When neutral lithium in an interstitial position in CsH (No. 187) (36-atom cell, Cs-rich) is calculated with r2SCAN (remark: doubtful), the formation energy is 1.08 eV.
We ran SCAN on the neutral germanium vacancy (next to 3 Ge and 1 Si) in SiGe (No. 44) (32-atom cell, Ge-rich) (remark: doubtful: it includes the strain energy of another functional's geometry) and found that its formation energy is 3.12 eV.
When the neutral nitrogen vacancy in Zr5C3N2 (No. 166) (40-atom cell, from the pure elements) is calculated with LDA (remark: doubtful: it includes the strain energy of another functional's geometry), the formation energy is 3.89 eV.
We ran OFR2 on the neutral strontium vacancy in SrZn2GeSi (No. 107) (25-atom cell, from the pure elements) (remark: doubtful: it includes the strain energy of another functional's geometry) and found that its formation energy is 2.77 eV.
We ran PBEsol on the neutral indium vacancy (11-fold site) in CuIn2 (No. 142) (24-atom cell, Cu-rich) and found that its formation energy is 1.08 eV.
We ran PET-MAD-S 1.6 (machine-learned potential) on the neutral germanium vacancy in Ba2Al7Ge (No. 115) (40-atom cell, from the pure elements) and found that its formation energy is 1.15 eV.
We ran PET-OMat-S (machine-learned potential) on the neutral aluminum vacancy (next to 8 Al and 4 Mo) in TiMoAl4 (No. 119) (48-atom cell, from the pure elements) and found that its formation energy is 1.22 eV.
When a neutral antimony-on-selenium antisite in Sb2SeTe2 (No. 62) (40-atom cell, from the pure elements) is calculated with HSE06 (remark: doubtful: it includes the strain energy of another functional's geometry), the formation energy is 1.55 eV.